First-principles data

Ba2BiAlSe5 in Cmc2_1 by r2SCAN+rVV10 and r2SCAN (remark: signs depend on the cell's orientation) -> piezoelectric constant e15 0.26 C m⁻², piezoelectric constant e24 0.00 C m⁻², piezoelectric constant e31 0.06 C m⁻², piezoelectric constant e32 0.33 C m⁻², piezoelectric constant e33 -0.12 C m⁻²
GaSnIrS2 in Cm by r²SCAN (remark: signs depend on the cell's orientation) -> piezoelectric constant e31 -0.08 C m⁻², piezoelectric constant e32 0.10 C m⁻², piezoelectric constant e33 -0.21 C m⁻², piezoelectric constant e35 -0.14 C m⁻²
AgCu2VSe4 in P-42m by r²SCAN (remark: signs depend on the cell's orientation) -> piezoelectric constant e14 -0.10 C m⁻², piezoelectric constant e36 -0.13 C m⁻²
LiNb3O8 in Cm by r²SCAN (remark: signs depend on the cell's orientation) -> piezoelectric constant e11 0.36 C m⁻², piezoelectric constant e12 1.19 C m⁻², piezoelectric constant e13 -1.05 C m⁻², piezoelectric constant e15 0.42 C m⁻², piezoelectric constant e24 0.32 C m⁻², piezoelectric constant e26 -0.19 C m⁻²
In5S5Br in Pmn2_1 by r²SCAN (remark: signs depend on the cell's orientation) -> piezoelectric constant e15 -0.04 C m⁻², piezoelectric constant e24 0.03 C m⁻², piezoelectric constant e31 -0.10 C m⁻², piezoelectric constant e32 -0.32 C m⁻², piezoelectric constant e33 -0.29 C m⁻²
zinc oxide in P3m1 by r²SCAN (remark: signs depend on the cell's orientation) -> piezoelectric constant e15 0.50 C m⁻², piezoelectric constant e22 0.43 C m⁻², piezoelectric constant e31 0.55 C m⁻², piezoelectric constant e33 -1.10 C m⁻²
Ba4Ga6O12S in I-43m by r²SCAN (remark: signs depend on the cell's orientation) -> piezoelectric constant e14 0.31 C m⁻²
LaInGeS4 in P21 by r2SCAN+rVV10 and r2SCAN (remark: signs depend on the cell's orientation) -> piezoelectric constant e14 -0.03 C m⁻², piezoelectric constant e16 0.21 C m⁻², piezoelectric constant e21 -0.04 C m⁻², piezoelectric constant e22 -0.10 C m⁻², piezoelectric constant e23 0.26 C m⁻², piezoelectric constant e25 -0.03 C m⁻²
AgInGeSe4 in I-4 by r2SCAN+rVV10 and r2SCAN (remark: signs depend on the cell's orientation) -> piezoelectric constant e14 0.18 C m⁻², piezoelectric constant e15 0.02 C m⁻², piezoelectric constant e31 -0.01 C m⁻², piezoelectric constant e36 0.11 C m⁻²
EuIr2P2 in P3_221 by r2SCAN and PBEsol+U (remark: signs depend on the cell's orientation) -> piezoelectric constant e11 0.87 C m⁻², piezoelectric constant e14 -0.64 C m⁻²
gallium(III) telluride in Cc by r2SCAN+rVV10 and r2SCAN (remark: signs depend on the cell's orientation) -> piezoelectric constant e31 -0.07 C m⁻², piezoelectric constant e32 -0.09 C m⁻², piezoelectric constant e33 -0.05 C m⁻², piezoelectric constant e35 0.00 C m⁻²
Cu2ZnZrS4 in I-42m by r²SCAN (remark: signs depend on the cell's orientation) -> piezoelectric constant e14 0.13 C m⁻², piezoelectric constant e36 0.15 C m⁻²
Ca4Bi6O13 in Amm2 by r²SCAN (remark: signs depend on the cell's orientation) -> piezoelectric constant e15 -0.01 C m⁻², piezoelectric constant e24 -0.49 C m⁻², piezoelectric constant e31 0.51 C m⁻², piezoelectric constant e32 -0.91 C m⁻², piezoelectric constant e33 -0.43 C m⁻²
SrCaZnAs2 in Cmc2_1 by r2SCAN+rVV10 and r2SCAN (remark: signs depend on the cell's orientation) -> piezoelectric constant e15 0.13 C m⁻², piezoelectric constant e24 0.34 C m⁻², piezoelectric constant e31 0.15 C m⁻², piezoelectric constant e32 0.73 C m⁻², piezoelectric constant e33 -1.10 C m⁻²
MgIn2GeN4 in I-42m by r²SCAN (remark: signs depend on the cell's orientation) -> piezoelectric constant e14 -0.57 C m⁻², piezoelectric constant e36 -0.71 C m⁻²
BaV2F12 in C2 by r2SCAN+rVV10 and r2SCAN (remark: signs depend on the cell's orientation) -> piezoelectric constant e14 0.02 C m⁻², piezoelectric constant e16 0.01 C m⁻², piezoelectric constant e21 0.01 C m⁻², piezoelectric constant e22 0.03 C m⁻², piezoelectric constant e23 0.01 C m⁻², piezoelectric constant e25 -0.03 C m⁻²